Simulation summary

r2SCAN gives Ti₅Mo₆Cu in Immm a ΔE_f of 0.1 eV atom⁻¹. PBEsol gives Mn₂ZnC in R3̄m a ΔE_f of -0.1 eV atom⁻¹.